Simulation summary

Formula & Theory & Electrically active impurity concentration at the surface [10¹⁹ cm⁻³] \\
\hline
60 nm Ge layer doped with 1×10²⁰ cm⁻³ As on a substrate doped with 1×10¹⁷ cm⁻³ Ga after annealing at 830 °C for 0.012 s & VASP (r2SCAN) with the Fermi model & 3.68 \\
32 nm P-doped Si (3.2×10²⁰ cm⁻³) on Ga-doped Si (5×10¹⁸ cm⁻³) after annealing at 1200 °C for 0.0016 s & r2SCAN solubility by mass action in a pair-diffusion simulation & 25.7 \\
Si:As (45 nm, [As] = 5×10²⁰ cm⁻³) on Si:In ([In] = 6×10¹⁷ cm⁻³) after a 1250 °C/0.0012 s anneal at 5× the interstitial level & r2SCAN solubility by mass action in a pair-diffusion simulation & 24.0 \\